Calculated properties

orthorhombic Al2InN3 in Imm2, #44, under biaxial strain of +0.5% in the (010) plane by r²SCAN -> energy difference ΔE with respect to the unstrained lattice 0.635 meV/atom, mean in-plane stress σ∥ (positive = tensile) 1.927 GPa
orthorhombic BiLiRb2 in Cmcm, #63, +2% biaxial strain parallel to (001), zero out-of-plane strain by GGA-PBEsol -> softest optical mode frequency at q = 0 (negative if unstable) 38.74 cm^-1
tetragonal AlGa3Ca in I4mm, #107 by PET-OMAD-S (machine-learned potential) (remark: without LO-TO splitting) -> highest optical phonon frequency at Γ 339 cm^-1
RaSrBiAsO6 in R3 by PET-MAD-S 1.6 (machine-learned potential) -> elastic tensor component C44 40.73 GPa, Poisson's ratio νH in the Hill approximation 0.385, longitudinal sound velocity vl (polycrystalline) 4.710 km s⁻¹, speed of sound (shear waves, polycrystal) 2.035 km s⁻¹, Debye temperature from elastic constants 280.9 K